1. zinc-blende ZnS, +3% (001) biaxial strain, out-of-plane dimension fixed: PBEsol (remark: doubtful) average in-plane stress (tensile positive) 4.371 GPa